First-principles data

We ran DFT (r2SCAN) on Mg2Ag3Ga8 in C2/m and found that its mean Bader basin volume (Mg) is 7.5 Å³, its mean Bader basin volume (Ag) is 20.6 Å³ and its mean Bader basin volume (Ga) is 21.3 Å³.
When C28H18N4O8Zn2 in P-1 is calculated with r2SCAN+rVV10, the energy of formation is -0.30 eV/atom.
We ran DFT (r2SCAN) on Ca2AuGe3 in Fmmm and found that its states at the Fermi level is 0.13 per eV per atom.
When EuAt2 in P-3m1 is calculated with r2SCAN+rVV10, the distance to the next valence band of its spin is 0.00 eV.
We ran DFT (r2SCAN) on Y4ZnAl in P4/mmm and found that its resistivity times mean free path along worst axis is 66.1 ×10⁻¹⁶ Ω m².
When LaFeSi2 in P2_1/m is calculated with DFT (r2SCAN) (remark: metallic, and in good metals electrons carry most of the heat), the bulk over shear modulus is 1.55, the longitudinal sound speed is 5.57 km/s, the transverse sound speed is 3.28 km/s, the mean sound speed is 3.64 km/s, the Debye temperature is 410 K and the minimum lattice thermal conductivity is 0.97 W/(m K).
We ran DFT (r2SCAN) on HfTaCu2Si4 in P4mm and found that its electrons per atom (filled shells, Hf 5d) is 3.5, its band centre from the Fermi level (filled shells, Hf 5d) is -2.83 eV, its electrons per atom (filled shells, Ta 5d) is 4.4, its band centre from the Fermi level (filled shells, Ta 5d) is -3.07 eV, its electrons per atom (filled shells, Cu 3d) is 9.7 and its band centre from the Fermi level (filled shells, Cu 3d) is -3.96 eV.
When NaNpSn2Cl8 in P-1 is calculated with r2SCAN+rVV10, the volume is 28.8 Å³/atom.